Simulation summary

Compound  System  Method  Remark  Initial-state O 1s core-level binding energy shift relative to the O average in the defect-free film [eV]  Initial-state contribution to the O 1s binding energy shift, referenced to the same atom with no defect present [eV]
a-InGaZnO4 model prepared by cooling at 270 K/ps  O atom (bonded to 4 Zn; to 1 In and 3 Zn without the defect; 2.07 Å from the defect) at an O vacancy (charge +2; the missing O was bonded to 1 In and 2 Zn; nearest metals Zn at 1.9 Å, Zn at 2.3 Å, In at 2.4 Å, Zn at 3.3 Å and In at 3.3 Å)  r2SCAN meta-GGA  not checked against measurements; a learned potential made the glass; without the cell's charged background, about 0.2 eV higher per unit of positive charge; with the core hole its sign may differ  0.13  0.39